Calculated properties

- PmGd2N3 in P-3m1, #164: r2SCAN Gd–N nearest-neighbor distance 2.50 Å, Pm–N nearest-neighbor distance 2.53 Å